First-principles data

rev-vdW-DF2 predicts that the reaction SiH3F* → SiH2F* + H* on Mo(110) (remark: it probably has a faster way to split) has a dTS(Si-H), breaking bond of 1.87 Å, a magnitude of the TS imaginary frequency with the slab atoms held fixed of 204 1/cm, a net Bader charge on the adsorbate in the activated complex of -0.73 e and a zero-point vibrational energy correction to the forward reaction barrier of -0.03 eV.
rev-vdW-DF2 gives SiHCl₃(ads) → SiCl₃(ads) + H(ads) on hexagonal MoSi₂(10-11) (Si termination) (remark: DFT didn't follow the whole path) a dTS(Si-H), breaking bond of 1.54 Å, a magnitude of the TS imaginary frequency with the slab atoms held fixed of 106 1/cm, a net Bader charge on the adsorbate in the activated complex of -0.12 e and a zero-point vibrational energy correction to the forward reaction barrier of -0.05 eV.
rev-vdW-DF2 predicts that the TiSi₂(131) surface step SiHF(ad) → SiF(ad) + H(ad) (Strukturbericht C54, Si/Ti-terminated, cell edges a < b < c) has a dTS(Si-H), breaking bond of 2.17 Å, a magnitude of the TS imaginary frequency with the slab atoms held fixed of 610 1/cm, a net Bader charge on the adsorbate in the activated complex of -0.67 e and a zero-point vibrational energy correction to the forward reaction barrier of -0.08 eV.
rev-vdW-DF2 gives the reaction SiHCl(a) → SiCl(a) + H(a) on δ-Ni₂Si(100), Ni termination, b < a < c axis convention a dTS(Si-H), breaking bond of 2.22 Å, a magnitude of the TS imaginary frequency with the slab atoms held fixed of 531 1/cm, a net Bader charge on the adsorbate in the activated complex of 0.24 e and a zero-point vibrational energy correction to the forward reaction barrier of -0.06 eV.
rev-vdW-DF2 predicts that H transfer from adsorbed SiH₃N(C(CH₃)(NCH(CH₃)₂))(CH(CH₃)₂) to the Ni/Si-terminated NiSi(111) surface (forming SiH₂N(C(CH₃)(NCH(CH₃)₂))(CH(CH₃)₂)* and H*) has a dTS(Si-H), breaking bond of 1.55 Å, a magnitude of the TS imaginary frequency with the slab atoms held fixed of 159 1/cm, a net Bader charge on the adsorbate in the activated complex of -0.28 e and a zero-point vibrational energy correction to the forward reaction barrier of -0.06 eV.